BaPtNiAl₅ (space group Imm2, orthorhombic), (1 0 0) face, 10.3 Å thick layer / WC (remark: doubtful: it includes the strain energy of another functional's geometry) / surface energy: 1.4 J/m2
Ge₈S₃Se₅ (space group P1, triclinic) / evGW0@r2SCAN / calculated widest gap near the Fermi level: 1.456 eV / calculated gap between filled and empty levels: 1.456 eV